Computed values

crystal	space group	functional	absorption of a small sphere in water (400 to 700 nm) [μm²/μm³]	absorption of a small sphere in water (700 to 1350 nm) [μm²/μm³]
MgNiCu4Zn2	P4/mmm	r2SCAN	21	3.8
Sc4NiPt2Zn	R-3m, #166	r2SCAN	24	8.4
La2Pd4AuAs3	P-4m2, #115	r2SCAN	18	7.6
ordered Ba0.2Sr0.8Zn	P4/mmm, #123	r2SCAN	39	7.1
RbCuPtSe3	P21/m, #11	r2SCAN+rVV10	14	2.8
Th2Rh6B	Fm-3m	r2SCAN	11	7.5
AgAu2Sn8	C2/m, #12	r2SCAN	7.6	2.0
Ba2SrPd4Sn3	P-4m2, #115	r2SCAN	24	8.4
AgInSe2	R-3m	r2SCAN	3.6	0.85
Mg4Pd7Ga6	Im-3m, #229	r2SCAN	20	3.8
La2NiGeN	P21/m, #11	r2SCAN	17	8.3
AlB2-type gadolinium diboride	-	r2SCAN	14	12
LaNiIn5	P4/mmm, #123	r2SCAN	14	4.3
ordered RhIn0.5Ga0.5	P4/mmm, #123	r2SCAN	18	6.8
AgNb3S6	P63/mcm, #193	r2SCAN	5.6	3.3
TiTaNiPt	P4mm, #99	r2SCAN	11	4.5